First-principles data

Compound  Case  Method  Remark  Spectral width of the emission at T = 0 K (h⁺ capture, initial q = -4) [eV]
monoclinic HfO$_2$  As$_{Hf}$ defect, net spin 0 μB at charge -3 and 1 μB at charge -4  r2SCAN meta-GGA  one charge is never the lowest (negative U); the same atoms are lower as another defect; a lower electronic state was found; it has rearranged away from the named sites; one vibration describes it poorly; one charge would lose its carrier to a band; the host also self-traps holes; such values missed their lab check  0.40